Calculated properties

When a neutral Ca vacancy (12-fold site) in Ca3Al2Ge2 (Immm) (35-atom cell, from the pure elements) is calculated with PET-OMat-S (machine-learned potential), the ΔE_f is 2.56 eV.
When a neutral germanium vacancy in Ge2SiC (P-4m2, no. 115) (32-atom supercell) is calculated with PBEsol, the density of states within about 0.4 eV of the Fermi energy is 0.202 states/eV per atom.